Calculated properties

crystal	space group	system	theory	E_vac − EF [eV]
Sc2Au3Ag intermetallic	P4mm, No. 99	(110) slab, 5.0 Å film	DFT-PBEsol	4.06
EuIrSn2 intermetallic	Cmcm, No. 63	(001) slab, 7.5 Å film	HISS	4.08
V8Sn intermetallic	I4/mmm, No. 139	(101) slab, 11.5 Å film	DFT-r2SCAN	3.65
Sr2Ag6Sn intermetallic	-	slab model of the (10-10) surface, about 10 Å thick (on the ordered crystal's own axes), with Au for the outermost Ag	sX-LDA	3.03